Task: estimate the r²SCAN result for CeSi in #62.
Answer: unscreened Drude plasma energy 2.45 eV, minimum unscreened ħω_p over polarizations 2.14 eV, lowest plasmon frequency 13.59 eV, α$_{s}$ (opaque sample) 51 %, fraction of daylight transmitted by a 10-nm-thick film 29 % and spectral extent of optical hyperbolicity 0.00 eV

Q: What does r2SCAN+rVV10 shifted to the HSE06 gap give for CsCdBr$_{2}$F in #123?
A: The photon energy hν at the 1 per micron onset of direct absorption is 3.43 eV, the calculated onset energy in excess of the band gap E$_{g}$ is 0.59 eV, the photon energy hν at the 10 per micron onset of direct absorption is 5.00 eV, the α$_{direct}$ at λ = 589 nm is 0.00 per μm and the ideal PCE at 0.5 μm absorber thickness (direct transitions only) is 1.2 %.

Q: What does r²SCAN give for Na$_{2}$ZrOsO$_{6}$ in #225?
A: The real part of the dielectric function at 633 nm is 3.0 and the Im(ε) at 633 nm is 0.25.

Task: estimate the r²SCAN result for CrFe$_{2}$Rh$_{3}$ in #65.
Answer: Cr 3d contribution to N(E$_{F}$) in states per eV per Cr atom 1.51, Fe 3d contribution to N(E$_{F}$) in states per eV per Fe atom 0.51 and Rh 4d contribution to N(E$_{F}$) in states per eV per Rh atom 0.48

Task: estimate the r2SCAN+U shifted to the HSE06 gap result for BaMnF$_{4}$ in #140.
Answer: photon energy hν at the 1 per micron onset of direct absorption 6.24 eV, calculated onset energy in excess of the band gap E$_{g}$ 1.49 eV, photon energy hν at the 10 per micron onset of direct absorption 8.34 eV, α$_{direct}$ at λ = 589 nm 0.00 per μm and ideal PCE at 0.5 μm absorber thickness (direct transitions only) 0.0 %

Task: estimate the r²SCAN result for SrAg$_{2}$InSn in #44.
Answer: Sr 4d contribution to N(E$_{F}$) in states per eV per Sr atom 0.52, Ag 4d contribution to N(E$_{F}$) in states per eV per Ag atom 0.047, In 5s contribution to N(E$_{F}$) in states per eV per In atom 0.063, In 5p contribution to N(E$_{F}$) in states per eV per In atom 0.34, Sn 5s contribution to N(E$_{F}$) in states per eV per Sn atom 0.035 and Sn 5p contribution to N(E$_{F}$) in states per eV per Sn atom 0.51

Q: What does r²SCAN give for DyCrB$_{4}$ in #55?
A: The Dy 5d contribution to N(E$_{F}$) in states per eV per Dy atom is 0.080, the Cr 3d contribution to N(E$_{F}$) in states per eV per Cr atom is 0.10 and the B 2p contribution to N(E$_{F}$) in states per eV per B atom is 0.012.

Task: estimate the r²SCAN result for Pt$_{12}$Ga$_{3}$Ge in #123.
Answer: principal component of the electric field gradient at the germanium site 0.39 ×10²¹ V/m², Ge-site field-gradient asymmetry parameter 0.00, absolute value of the nuclear quadrupole coupling constant of germanium 1.84 MHz and maximum germanium nuclear quadrupole resonance (NQR) frequency 0.307 MHz

Task: estimate the r2SCAN+U result for Bi$_{2}$CdCoO$_{6}$ in #1.
Answer: m$_{h}$* at 24° from [111] 2.5 m_e, hole effective mass m$_{h}$* at 21° from [010] 3.8 m_e and m$_{h}$* at 17° from [10$\bar{1}$] 7.8 m_e

Task: estimate the r2SCAN shifted to the HSE06 gap result for CsRbK$_{2}$Sb$_{2}$O$_{5}$ in #8.
Answer: photon energy hν at the 1 per micron onset of direct absorption 4.00 eV, calculated onset energy in excess of the band gap E$_{g}$ 0.05 eV, photon energy hν at the 10 per micron onset of direct absorption 4.23 eV, α$_{direct}$ at λ = 589 nm 0.00 per μm and ideal PCE at 0.5 μm absorber thickness (direct transitions only) 0.0 %

Q: What does r²SCAN give for Pd$_{6}$AuZn$_{2}$ in #136?
A: The ρλ product along the least favorable axis is 24.1 ×10⁻¹⁶ Ω m².

Task: estimate the r²SCAN result for face-centered cubic Pa.
Answer: imaginary part of the interband dielectric function at 3 eV 20 and imaginary part of the interband dielectric function at 5 eV 9.2

Q: What does r²SCAN give for MgPt$_{7}$Sn$_{2}$P$_{2}$ in #139?
A: The spectral extent of optical hyperbolicity is 0.00 eV and the mean interband ε″ (800–2500 nm) is 46.

Q: What does r²SCAN give for In$_{6}$Ga$_{5}$Sn in #12?
A: The 400–700 nm absorption cross section per volume of a sphere in water in the small-particle limit is 5.2 μm²/μm³ and the 700–1350 nm absorption cross section per volume of a sphere in water in the small-particle limit is 1.5 μm²/μm³.

Task: estimate the r²SCAN result for RaCd$_{2}$Sb$_{2}$ in #164.
Answer: E$_{g}$ (r2SCAN, no SOC) 0.23 eV

Q: What does HSE06 give for KNaIrBr6 in P312?
A: The calculated E$_{g}$ is 0.69 eV.